Simulation summary

When the (100) surface of SrScIn (P4/nmm) (7.4 Å film) is calculated with rMS-RPBEl (remark: doubtful: it includes the strain energy of another functional's geometry), the specific surface energy is 0.9 J/m^2.

We ran DFT-PBEsol on the (001) facet of NbIr<sub>2</sub> intermetallic (#141) (18.0 Å thin film) and found that its specific surface energy is 3.2 J/m^2.

We ran DFT-r2SCAN on the (110) surface of BeH2 (I-42d) (13.9 Å film) and found that its specific surface energy is 1.0 J/m^2.

When the (100) facet of cadmium zinc oxide (CdZn<sub>3</sub>O<sub>4</sub>) (#121) (4.7 Å thin film) is calculated with SevenNet-l3i5 (machine-learned potential), the specific surface energy is 1.6 J/m^2.

We ran vdW-DF3-opt2 on the (101) facet of Sc<sub>3</sub>Ir<sub>2</sub>Sn intermetallic (#123) (9.0 Å thin film) (remark: doubtful: it includes the strain energy of another functional's geometry) and found that its specific surface energy is 1.8 J/m^2.

When the (101) facet of Hf<sub>5</sub>PtZn<sub>4</sub> intermetallic (#123) (12.9 Å thin film) is calculated with DFT (LDA) (remark: doubtful: it includes the strain energy of another functional's geometry), the specific surface energy is 2.3 J/m^2.

When the (110) facet of MgRuGa intermetallic (#107) (11.2 Å thin film) is calculated with MS1 (remark: doubtful: it includes the strain energy of another functional's geometry), the specific surface energy is 1.6 J/m^2.

When the (100) facet of zirconium boride (Zr<sub>3</sub>B<sub>4</sub>) (#71) (8.0 Å thin film) is calculated with SOGGA (remark: doubtful: it includes the strain energy of another functional's geometry), the specific surface energy is 3.2 J/m^2.

When the (110) RhPSe surface (#198) (8.2 Å thin film) is calculated with DFT-r2SCAN, the specific surface energy is 1.9 J/m^2.

When the (0001) facet of Ti<sub>3</sub>Mo<sub>2</sub> intermetallic (#166) (9.1 Å thin film) is calculated with MACE-MPA-0 (machine-learned potential), the specific surface energy is 2.1 J/m^2.

When the (10-10) facet of FeCoNi<sub>2</sub> intermetallic (#164) (4.3 Å thin film) is calculated with DFT-r2SCAN (remark: doubtful: it includes the strain energy of another functional's geometry), the specific surface energy is 2.2 J/m^2.

We ran SG4 on the (11-20) Zr<sub>4</sub>C<sub>2</sub>SbS surface (#187) (8.5 Å thin film) (remark: doubtful: it includes the strain energy of another functional's geometry) and found that its specific surface energy is 2.2 J/m^2.

We ran HISS on the (100) facet of SrMg<sub>4</sub>Ga<sub>2</sub> intermetallic (#65) (11.3 Å thin film) (remark: doubtful: it includes the strain energy of another functional's geometry) and found that its specific surface energy is 0.9 J/m^2.

When the (111) antifluorite Mg<sub>2</sub>C surface (12.5 Å thin film) is calculated with SCAN (remark: doubtful: it includes the strain energy of another functional's geometry), the specific surface energy is 1.0 J/m^2.

When the (010) surface of orthorhombic Cu2GeSe3 (Imm2) (11.7 Å film) is calculated with DFT-PBEsol, the specific surface energy is 0.3 J/m^2.

When the (001) facet of tantalum vanadium nitride (TaV<sub>2</sub>N) (#12) (5.6 Å thin film) is calculated with DFT-r2SCAN (remark: doubtful), the specific surface energy is 3.5 J/m^2.

We ran PET-OMat-S (machine-learned potential) on the (11-20) facet of copper zinc arsenide (CuZnAs) (#186) (4.1 Å thin film) and found that its specific surface energy is 0.3 J/m^2.

We ran DFT-r2SCAN on the (11-20) facet of CoAg<sub>3</sub>Cu<sub>2</sub> intermetallic (#156) (4.1 Å thin film) and found that its specific surface energy is 1.3 J/m^2.

We ran SOGGA on the (100) facet of yttrium niobium silicide (YNbSi) (#129) (7.9 Å thin film) (remark: doubtful: it includes the strain energy of another functional's geometry) and found that its specific surface energy is 2.0 J/m^2.

When the (110) surface of ZrAuZn2 (F-43m) (6.8 Å film) is calculated with DFT-HSE06 (remark: doubtful: it includes the strain energy of another functional's geometry), the specific surface energy is 1.3 J/m^2.

When the (11-20) Cd<sub>4</sub>S<sub>3</sub>Te surface (#160) (8.5 Å thin film) is calculated with BLYP+D3 (remark: doubtful: it includes the strain energy of another functional's geometry), the specific surface energy is 0.6 J/m^2.

We ran MACE-MPA-0 (machine-learned potential) on the (110) facet of MnFe<sub>2</sub>PdNi<sub>2</sub> intermetallic (#99) (5.5 Å thin film) and found that its specific surface energy is 1.8 J/m^2.

We ran DFT-r2SCAN on the (010) Sc<sub>6</sub>Te<sub>2</sub>Se surface (#12) (5.7 Å thin film) and found that its specific surface energy is 1.1 J/m^2.

When the (11-20) surface of AuAg3In (R3m) (7.4 Å film) is calculated with DFT-PBEsol, the specific surface energy is 0.9 J/m^2.